Sc8CN3 (R-3m, no. 166), Ta at the Sc position (next to 3 N), site fraction 1/16
functional: r2SCAN
lattice constant a: 6.480 Å
lattice constant c: 15.98 Å
mean distance from the doped site to its 3 nearest neighbours: 2.171 Å
change in volume per atom: -1.714 %

ZrHf2Sc3N6 (C2/m, no. 12)
functional: HSE06
remark: doubtful: it includes the strain energy of another functional's geometry
energy of formation: -2.0 eV per atom

GaPt6Ti (P4/mmm, no. 123), neutral Ga antisite on the Pt site (next to 2 Ga, 8 Pt and 2 Ti), 32-atom simulation cell, with respect to the elemental phases
functional: MACE-MPA-0 (machine-learned potential)
defect formation energy: 0.0 eV

In2IrSr (Cmcm, no. 63), (001) surface, 12.1 Å slab
functional: HSE06
remark: doubtful: it includes the strain energy of another functional's geometry
surface energy: 0.9 J/m²

Zn2Cd2S3Se (Amm2, no. 38), Hg at the Zn position, site fraction 1/8
functional: SG4
remark: doubtful: it includes the strain energy of another functional's geometry
substitution energy: 1.1 eV

Nb2BaO6 (Pbam, no. 55), (100) surface, 12.1 Å slab
functional: r²SCAN+D3(BJ)-ATM
ionization potential: 6.1 eV

Ca3SnSe4 (P4/mmm), (110) surface, 8.8 Å film
functional: PBEsol
ionization potential: 3.9 eV

RuOsTiSi (F-43m, no. 216)
functional: MS-PBEl
volume: 13 Å³ per atom

Cu3PtLa2 (Fmmm, no. 69)
functional: r2SCAN
density of states within about 0.4 eV of the Fermi level: 0.601 states/eV per atom

MgIr4 (I4/m)
functional: r2SCAN
volume: 14 Å³ per atom

ordered SnSe0.25Te0.75 (P2/c, no. 13), (110) surface, 11.1 Å slab
functional: rev-vdW-DF2
remark: doubtful: it includes the strain energy of another functional's geometry
surface energy: 0.4 J/m²

InPd4Sr (F-43m, no. 216), neutral Sr antisite on the In site, 24-atom supercell
functional: HSE06
density of states within about 0.4 eV of the Fermi level: 0.298 states/eV per atom